First-principles data

V₁₋ₓCrₓ (x = 0.75) (space group Im3̄m, No. 229), random alloy / r2SCAN / formation energy: 0.03 eV/atom
Zr5S8 (space group R-3m) / r2SCAN / formation energy: -1.85 eV/atom
FeₓNi₁₋ₓSi (x = 0.25) (space group P2₁3, No. 198), random alloy / r2SCAN / formation energy: -0.39 eV/atom
C₂OY₆ (space group C2/m, No. 12) / r2SCAN+rVV10 / formation energy: -0.98 eV/atom
Y1.8Sc0.2Si2O7 (space group C2/m), random alloy / r2SCAN / formation energy: -3.50 eV/atom
Sr2V0.875Sn0.125O4 (space group I4/mmm), random alloy / r2SCAN+U / formation energy: -2.97 eV/atom
AgAl₄Se₇ (space group Pmn2₁, No. 31) / r2SCAN+rVV10 / formation energy: -0.74 eV/atom
Br₂I₄NiTl₂ (space group C2/m, No. 12) / r2SCAN+U+rVV10 / formation energy: -0.47 eV/atom
(TiₓV₁₋ₓ)₂AlC (x = 0.75) (space group P6₃/mmc, No. 194), random alloy / r2SCAN / formation energy: -0.74 eV/atom
(TiₓCr₁₋ₓ)₂AlC (x = 0.25) (space group P6₃/mmc, No. 194), random alloy / r2SCAN / formation energy: -0.27 eV/atom
(VₓAl₁₋ₓ)₂O₃ (x = 0.875) (space group C2/c, No. 15), random alloy / r2SCAN+U / formation energy: -2.61 eV/atom
ZnₓSn₁₋ₓO (x = 0.75) (space group P6₃mc, No. 186), random alloy / r2SCAN (remark: The cell didn't keep the structure that is given, since its atoms moved up to 1.8 Å from their sites, so its values are those of a distorted form) / formation energy: -1.43 eV/atom
Pb0.933Cr0.067Te (space group Fm-3m), random alloy / r2SCAN+rVV10 / formation energy: -0.46 eV/atom
Sr(GdₓY₁₋ₓ)₂O₄ (x = 0.25) (space group Pnma, No. 62), random alloy / r2SCAN / formation energy: -3.60 eV/atom
2H-zinc sulfide / r2SCAN / formation energy: -0.98 eV/atom; vs experiment: ZnS (F-43m): formation enthalpy = -205.98 kJ/mol, or -1.0674 eV/atom (298 K, more stable of two crystalline forms)
HfₓW₁₋ₓSe₂ (x = 0.619) (space group P3̄m1, No. 164), random alloy / r2SCAN+rVV10 / formation energy: -1.06 eV/atom
BₓAl₁₋ₓN (x = 0.625) (space group P6₃/mmc, No. 194), random alloy / r2SCAN+rVV10 (remark: The cell didn't keep the structure that is given, since its atoms lie 0.38 Å (rms) from their sites, so its values are those of a distorted form) / formation energy: -1.21 eV/atom
BiF₆Ga (space group R3̄, No. 148) / r2SCAN / formation energy: -2.72 eV/atom
(TiₓZr₁₋ₓ)₂S (x = 0.75) (space group Pnnm, No. 58), random alloy / r2SCAN / formation energy: -1.19 eV/atom
TeO1.5S0.5 (space group P41212), random alloy / r2SCAN (remark: The cell didn't keep the structure that is given, since its atoms moved up to 1.8 Å from their sites, so its values are those of a distorted form) / formation energy: -0.69 eV/atom
NiWₓMo₁₋ₓO₄ (x = 0.5) (space group P2/c, No. 13), random alloy / r2SCAN+U / formation energy: -1.84 eV/atom
lanthanum nickel carbide (space group Amm2, No. 38) / r2SCAN / formation energy: -0.34 eV/atom
CCPS (space group P2₁/c, No. 14) / r2SCAN+rVV10 / formation energy: -0.51 eV/atom
Bi1.25Fe0.75S3 (space group Pnma), random alloy / r2SCAN+rVV10 (remark: The cell didn't keep the structure that is given, since its atoms moved up to 1.2 Å from their sites and it was strained by 20%, so its values are those of a distorted form) / formation energy: -0.36 eV/atom